DFT results

FrGaSSe in P-1, (100) surface, t<sub>film</sub> = 5.5 Å by DFT-r2SCAN -> surface energy γ 0.33 J/m²
CeIr2Sn2 in P4/nmm, (100) surface, 6.6 Å film by DFT-PBEsol -> surface energy γ 1.32 J/m²
Hf<sub>2</sub>CrN<sub>3</sub> in I4/mmm, (001) surface, t<sub>film</sub> = 19.7 Å by DFT-r2SCAN -> surface energy γ 1.11 J/m²
SrNi<sub>4</sub>Ga<sub>2</sub> in I4/mcm, (101) surface, t<sub>film</sub> = 13.1 Å by MACE-MPA-0 (machine-learned potential) -> surface energy γ 1.21 J/m²
Y<sub>2</sub>AgSe in Cmcm, (110) surface, t<sub>film</sub> = 11.7 Å by DFT-HSE06 (remark: doubtful: it includes the strain energy of another functional's geometry) -> surface energy γ 1.12 J/m²
TaRhP in Pnma, (001) surface, t<sub>film</sub> = 14.3 Å by PET-MAD-S 1.6 (machine-learned potential) -> surface energy γ 2.21 J/m²
VAu3 in P4/nmm, (110) surface, 6.6 Å film by PET-OMat-S (machine-learned potential) -> surface energy γ 1.09 J/m²
Cs<sub>2</sub>AgCuBr<sub>6</sub> in I4/mmm, (100) surface, t<sub>film</sub> = 11.1 Å by DFT-HSE06 -> surface energy γ 0.10 J/m²
Ag<sub>7</sub>Zn<sub>2</sub>Ga<sub>2</sub> in Imm2, (010) surface, t<sub>film</sub> = 5.9 Å by vdW-DF2 (remark: doubtful: it includes the strain energy of another functional's geometry) -> surface energy γ 0.30 J/m²
Ti<sub>2</sub>NbAl<sub>5</sub> in I4/mmm, (100) surface, t<sub>film</sub> = 9.8 Å by DFT-r2SCAN -> surface energy γ 1.79 J/m²
YZrAs in P4/nmm, (100) surface, 10.2 Å film by DFT-r2SCAN -> surface energy γ 1.45 J/m²
Ni<sub>3</sub>Fe in P6<sub>3</sub>/mmc, (0001) surface, t<sub>film</sub> = 8.0 Å by EAM (force field) -> surface energy γ 1.63 J/m²